Simulation summary

Compound, Space group, System, Theory, Remark, Result
rutile TiO2, P4_2/mnm, "Al_Ti-H_i pair, charge -1, spin 1/2, about C1 symmetry, nucleus: O with 3 Ti at 1.87 to 2.03 Å, 2.03 Å from the atom with the most spin, the higher in isotropic coupling's size of 2 such", r2SCAN on HSE06 geometries, -, ¹⁷O nuclear quadrupole coupling e²Qq/h 1.23 MHz; local spin population from Voronoi analysis 0.010 electrons
baddeleyite-type HfO2, -, "C_O-Lu_Hf pair, charge 0, spin 1/2, on the O site with 3 Hf at a mean 2.08 Å, about C1 symmetry, nucleus: Hf with 6 O at 2.07 to 2.27 Å and 1 C at 2.22 Å, 2.22 Å from the atom with the most spin", r2SCAN on HSE06 geometries, the isotropic part lacks core polarization, isotropic component of the ¹⁷⁷Hf hyperfine tensor -25.6 MHz; ¹⁷⁷Hf anisotropic hyperfine parameter b (A∥ = a + 2b) 1.13 MHz
bare Ir(111) surface, -, "band of the antisymmetric C-H stretch of CH3 bonded to Ir (2 modes per cell) at the reacting site before the step Me* → CH2* + H* (earlier: Me is adsorbed alone), 1.0 nm² supercell", r2SCAN+rVV10, not checked against measurements, I_IR per cell (E ⊥ surface) 0.0 km/mol
"diamond(111), with one H on each top C atom, after replacing 1.1 H per nm² by F", -, "reaction H(surface) + HF(g) → F(surface) + H2(g), surface unit cell of 0.88 nm²", r2SCAN+rVV10, this method missed its lab check on metals, average reaction energy from zero to this coverage 0.61 eV
amorphous indium zinc oxide with an atomic In:Zn ratio of 1:1, -, "In atom (bonded to 5 O at 2.06 to 2.26 Å), pristine, quenched model 6", LAK on r2SCAN geometries, "such values missed their lab check, which had only other elements; a learned potential made the glass", nuclear quadrupole interaction constant C_Q(¹¹⁵In) 328 MHz
gas-phase abstraction Cu(CH3NC(CH3)NCH3) + OH → Cu(CH3NC(CH3)NCH2) + H2O, -, "Me-amd: N,N'-dimethylacetamidinate", PBE0-D3(BJ)//ωB97X-D3(BJ), the same calculation in ωB97M-V missed its lab check on transition metals' reaction enthalpies, enthalpy of reaction at 298 K -166.5 kJ mol⁻¹
"free-standing ZrO2 slab (parent phase: monoclinic P21/c, orientation: (-111), cation layers: 6)", -, "adsorbate-free, 2 La substituted for Zr and 1 O removed per 44 Å² cell, La one cation layer below the outermost", r2SCAN on r2SCAN+rVV10 geometries, not checked against measurements; includes a move of the O vacancy to the surface, reaction energy for La doping that consumes hexagonal La2O3 and yields monoclinic ZrO2 0.589 eV per La; E_vac offset change vs. undoped film (dopant-side face − far face) -0.02 eV
F/Cu(100) with 3.9 F atoms nm⁻² adsorbed on the originally clean surface, -, "reaction 1/2 F2(g) → F(surface), surface unit cell of 1.01 nm²", r2SCAN+rVV10, this method missed its lab check, "average reaction energy from zero to this coverage -3.30 eV; avg. reaction energy, initial coverage 1.0 nm⁻², final coverage as stated -3.30 eV"
GeS2 with an amorphous structure, -, "reaction S-S + CH3OH → S-OCH3 + H-S of one molecule with one S-S bond, reacting bond 2.06 Å long, chosen for a low transition-state energy, attacked atom S bonded to 1 S and 1 Ge, leaving atom S bonded to 1 S and 1 Ge, angle 93° to the bond", PBE0-D3(BJ) on r2SCAN+rVV10 geometries, "barely checked against measurements; a learned potential made the glass; other bonds change too; probably about 0.2 eV too low, to judge by coupled cluster on molecules; the highest of 2 saddles; a higher saddle may lie on the way", barrier height ΔE‡ relative to the infinitely separated molecule and glass 2.28 eV; E_a (from the molecule's lowest state next to the bond) 2.46 eV
Cl_ad on Al3Ti(110) (Al termination), -, "1.4 Cl/nm², most stable site", rev-vdW-DF2, -, largest shift in a host atom's position 0.08 angstrom; deformation energy E_def of the host lattice 0.06 eV
pristine Pt(111), -, "Cl atom (bonded to 3 Pt of the surface) of the adsorbed product of the step SiH2Cl2 → SiH2Cl* + Cl*, coverage = 0.94/nm2", r2SCAN+rVV10, the program warned about the relaxation's electronic state; the product may have lower forms, min. Cl-Pt bond length (to surface) 2.47 angstrom; longest adsorbate–surface Cl–Pt bond 2.48 angstrom; vertical distance above the highest heavy atom of the adsorbate-free surface 1.8 angstrom
"amorphous Si2N2O with NH2, OH and NH surface densities of 1.7, 3.4 and 3.4 nm⁻², respectively", -, "etch step (*N)(*O)2Si(OH) + H2O(g) + H2O(g) → (*O)2Si(OH)2 + *NH + H2O(g) (H2O breaking the Si-N back bond, with a second H2O as the proton's relay), surface Si with pre-reaction bonds to O of 1.62, 1.63 and 1.63 Å and to N of 1.71 Å, of which the 1.71 Å one breaks, lateral cell area 1.18 nm²", r2SCAN+rVV10, "one patch of a glass that a learned potential made; one site of one small amorphous model; the surface is metastable, as it has a lower form", highest occupied level of the slab relative to the vacuum level before reaction -5.75 eV; lowest unoccupied orbital energy of the initial slab on the absolute vacuum scale -1.30 eV; change in the slab's outward dipole per simulation cell on going from the unreacted surface to the saddle point 0.17 e Å; net charge on the reacting N atom at the transition state from Hirshfeld population analysis -0.33 e
"ZrSe2(1L)/Al2Se3(1L) stack (polar Al2Se3, α-In2Se3 prototype)", -, "1×1 on 1×1 supercell, polar layer strained to match, polarization pointing away from ZrSe2, which sits on the sixfold-coordinated side", optB86b-vdW, not checked against measurements; sensitive to the choice of valence shells, interlayer cohesive energy 21.95 meV Å⁻²; interlayer distance between facing atomic planes 3.050 angstrom
clean cubic TaN(100) in a distorted geometry, -, "surface Ta atom (bonded to 5 N, and to 2 C of the adsorbate; 0.6 Å below the adsorbate-free surface's top heavy atom; one of 2 alike) beside intact adsorbed benzene, coverage = 0.65/nm2", RPBE ΔSCF on r2SCAN+rVV10 geometries, "its lab check passed, but had no case like this; the thin slab distorts; the surface is metastable, as it has a lower form; the slab is probably too thin, so it may be 0.4 eV off", Ta 4f7/2 binding energy shift relative to the substrate peak -0.13 eV
"elementary step Si2H6* → SiH3SiH2* + H* on NiSi(111) (Ni/Si termination, CO precoverage 8.6 nm⁻²)", -, 1.16 nm² surface supercell, rev-vdW-DF2, "the surface itself rearranges; the layer rearranges into a higher form than its reference, and a lower one may exist", breaking Si-H bond distance at the TS 1.77 angstrom; modulus of the imaginary harmonic frequency of the transition structure on a rigid slab 439 1/cm; net adsorbate charge at the transition state from Bader analysis -0.11 e; ΔZPE‡ (forward) -0.06 eV
WC, P-6m2, "Ta solute, chemical-potential range limited by precipitation of the pure elements or by vacancies forming spontaneously, without other compounds as competing phases", PBEsol on r2SCAN geometries, not checked against measurements; this route is in doubt, "equilibrium E_a for interstitial diffusion from the ground-state site, W-rich 15.23 eV; equilibrium E_a for interstitial diffusion from the ground-state site, C-rich 15.72 eV"